Simulation summary

Task: estimate the HSE06 on r²SCAN geometries result for an O atom (bonded to 2 In and 1 Ga at 1.87 to 2.19 Å) in amorphous InGaO_x (In/Ga = 1/1) (quenched structure 3, no defects) (remark: such values missed their lab check; a learned potential made the glass).
Answer: ¹⁷O quadrupole coupling constant (C_Q) 6.43 MHz

Task: estimate the transition-state theory on ωB97M(2)//PBE0-D3(BJ) result for the gas-phase reaction WO2HI → WO2 + HI (remark: not checked against measurements; the saddle lies below the separated products).
Answer: log10 of the high-pressure-limit rate constant in s⁻¹ at 200 °C -24.4, log10 of the high-pressure-limit rate constant in s⁻¹ at 300 °C -17.2 and log10 of the high-pressure-limit rate constant in s⁻¹ at 400 °C -12.2

Task: estimate the rev-vdW-DF2 result for Al(N(CH3)2)(EtCp) adsorbed on Al/Ni-terminated NiAl(110) (remark: this method missed its lab check).
Answer: ΔE_form (ref. Al(s), CH4(g), NH3(g), H2(g)) 6.39 eV

Q: What does scalar-relativistic CCSD(T) give for an isolated pair of neutral Tc and Sb atoms (lowest electronic state found, classical scattering by the repulsive part of the potential, by centre-of-mass energy) (remark: not checked against measurements; less sure, as one determinant describes the pair poorly)?
A: The σ_m at 100 eV is 5.42 Å².

Task: estimate the r2SCAN result for a Ga atom (bonded to 4 O; 2.91 Å from the defect) at an O vacancy (charge +2; the missing O was bonded to 2 In and 1 Ga; nearest metals In at 2.4 Å, In at 2.5 Å, Ga at 2.9 Å, Ga at 3.0 Å and Zn at 3.1 Å) in InGaZnO4 in a low-density amorphous state at 5.53 g/cm³ (remark: not checked against measurements; a learned potential made the glass; without the cell's charged background, about 0.2 eV higher per unit of positive charge; with the core hole its sign may differ).
Answer: ΔE_B(Ga 1s, initial state) with respect to the pristine-film Ga average -0.02 eV and initial-state chemical shift of the Ga 1s XPS binding energy from the same atom's defect-free value 0.01 eV

Q: What does optB88-vdW//rev-vdW-DF2 give for the reaction Co(CO)3(NO)* → Co(CO)2(NO)* + CO* on Al/Co-terminated CoAl(110) (remark: this method puts whole depositions too far uphill)?
A: The reaction energy relative to isolated adsorbed species, without coadsorbate interactions is -1.28 eV.

Task: estimate the RPBE on rescaled r²SCAN geometries result for hydrogen diffusing interstitially in Ru (elemental ruthenium) (P6_3/mmc, No. 194) (remark: the same calculation in r2SCAN missed its lab check on activation energies).
Answer: migration barrier for 3D diffusion without ZPE correction 0.63 eV and migration energy E_m for three-dimensional diffusion including r2SCAN ZPE 0.68 eV

Task: estimate the PBE0-D3(BJ)//ωB97X-D3(BJ) result for gaseous TiEt (name: ethyltitanium) (remark: the doublet is spin-contaminated, so the true gap may differ much).
Answer: electronic energy of the doublet relative to the quartet 0.44 eV

Q: What does r²SCAN on HSE06 geometries give for the Al_Ti defect in rutile titanium(IV) oxide (charge +1, spin 1, about Cs symmetry, nucleus: Ti with 6 O at 1.84 to 2.15 Å, 2.15 Å from the atom with the most spin, mean of 2 alike) (remark: in a test radical the isotropic part was over 25% off the all-electron value)?
A: The ⁴⁷Ti isotropic hyperfine coupling constant is 1.97 MHz and the ⁴⁷Ti anisotropic hyperfine coupling b (A∥ = a + 2b) is -0.10 MHz.

Q: What does r²SCAN+rVV10 give for a loss peak (mostly the O-H stretch of hydrogen-bonded OH bonded to two Hf) in the infrared difference spectrum (after less before, reacting groups only, field normal to the surface, 20 cm-1 line width) of the step O-H* + HfI4 → O-HfI3* + HI on hydroxyl-terminated monoclinic HfO2(-111) with 2.3 terminal and 2.3 bridged OH per nm² (simulation cell of 1.3 nm²) (remark: not checked against measurements; the product may have lower forms)?
A: The infrared (IR) absorption intensity lost per simulation cell, as for one line of the same height is 110 km/mol.

Q: What does HSE06 give for SrAlGe (strontium aluminum germanide) (P-6m2, No. 187) (cell and coordinates from the r²SCAN meta-GGA) (remark: the lattice has imaginary phonons at 295 K in one or more functionals)?
A: The (ρ₀λ)_a, constant mean free path is 17.7 ×10⁻¹⁶ Ω m², the (ρ₀λ)_c, constant mean free path is 25.4 ×10⁻¹⁶ Ω m² and the ρλ product (constant mean free path, from the direction-averaged conductivity) is 19.7 ×10⁻¹⁶ Ω m².

Q: What does r²SCAN+rVV10 give for a 5-layer stack of BN in Ab Bc Ab Ca Ac stacking (stacking sequence read from the bottom up, capital letters denote anions)?
A: The interlayer gap d between layers 1 and 2 from the bottom, measured between facing atomic planes is 3.277 Å, the interlayer gap d between layers 2 and 3 from the bottom, measured between facing atomic planes is 3.263 Å, the interlayer gap d between layers 3 and 4 from the bottom, measured between facing atomic planes is 3.262 Å and the interlayer gap d between layers 4 and 5 from the bottom, measured between facing atomic planes is 3.285 Å.